Computed values

Task: estimate the DFT (PBE) result for potassium silver trifluoride [Pnma, #62].
Answer: formation energy per atom -1.9 eV/atom

Task: estimate the DFT (r2SCAN) result for LuB [Fm-3m, #225].
Answer: cell volume per atom 17 Å^3/atom